[B3LYP-D4/C-PCM with no outer waters] neutral complex [Ru(C2H4NO2)(OH)3(H2O)] in water, octahedral, triplet, ligand bound by 1 amine N and 1 carboxyl O; ligand, in any protonation state: glycinate: d(Ru–O_carboxyl) = 2.054 angstrom, Ru–N(amine) distance = 2.061 angstrom, shortest Ru–OH bond length = 1.939 angstrom, longest Ru–OH bond = 1.946 angstrom, distance between ruthenium and the coordinated water oxygen = 2.139 angstrom